Calculated properties

Crystal & Theory & Lowest-energy charge state for a mid-gap Fermi level [e] & Most positive thermodynamically stable charge [e] & Minimum stable defect charge q_min [e] \\
\hline
intralayer W interstitial in free-standing monolayer WSi2N4 & HSE06 hybrid DFT & 0.00 & 1 & -1 \\